r²SCAN+rVV10 predicts that the reaction Zn-O + NH3 → Zn-NH2 + H-O of one molecule with one Zn-O bond in amorphous ZnSnO3 (at one 1.91 Å bond picked as typical, with the attacked Zn bonded to 4 O, and the leaving O to 2 Zn and 1 Sn at angles of 103° and 117° to the bond) (remark: a learned potential made the glass; other bonds change too; includes a lasting rearrangement of the glass) has a zero-point correction to the energy of the molecule beside the bond before it reacts (relative to the free gas and the empty glass) of 0.14 eV, a zero-point correction to the transition-state energy (relative to the free gas and the empty glass) of 0.01 eV and a zero-point correction to the reaction energy (from the free gas and the empty glass) of 0.16 eV.

r²SCAN+rVV10 predicts that the reaction Si-O + CH3OH → Si-OCH3 + H-O of one molecule with one Si-O bond in phosphosilicate glass with one P to eight Si (modelled as Si32P4O74) (at one 1.63 Å bond picked for a low transition state, with the attacked Si bonded to 4 O, and the leaving O to 1 P and 1 Si at an angle of 155° to the bond) (remark: the glass is a bond-switching model) has a zero-point correction to the energy of the molecule beside the bond before it reacts (relative to the free gas and the empty glass) of 0.12 eV and a zero-point correction to the reaction energy (from the free gas and the empty glass) of 0.08 eV.

r²SCAN+rVV10 predicts that the reaction Se-Se + HF → Se-F + H-Se of one molecule with one Se-Se bond in a-As2Se3 (at one 2.35 Å bond picked for a low transition state, for a low product and as typical, with the attacked Se bonded to 1 Se and 1 As, and the leaving Se to 1 Se and 1 As at an angle of 101° to the bond) (remark: a learned potential made the glass) has a zero-point correction to the energy of the molecule beside the bond before it reacts (relative to the free gas and the empty glass) of 0.04 eV.